- OH-terminated amorphous SiO₂ (4.1 OH nm⁻²), band of the C-C stretch of CH2 bonded to C and Si (mixed with the C-C stretch of CH3 bonded to C; rock of CH3 bonded to C; one mode per cell) at the reacting site before the step O-H* + O-Si(nPr)Cl2* → (O)2Si(nPr)Cl* + HCl (earlier: Si(nPr)Cl3 binds at O-H and loses Cl as HCl), simulation cell of 1.5 nm²: r2SCAN+rVV10 (remark: not checked against measurements; one small patch, and a learned potential made the glass) infrared band strength per cell for out-of-plane polarisation 0.3 km/mol